Calculations on CsTa18Nb4S4 (cesium tantalum niobium sulfide) (space group P4/mmm) with DFT-r2SCAN yield a bulk modulus B of 101 GPa. Calculations on TlOCN (space group Ima2) with DFT-r2SCAN yield a ρ of 5.77 g/cm^3, a ΔE vs. competing phases of 90 meV/atom and an E_coh of 4.86 eV/atom.